First-principles data

Crystal, Symmetry, Case, Theory, Theoretical energy gap [eV]
rock-salt MgS, Fm-3m, +3% uniaxial strain along [110], PW91, 2.51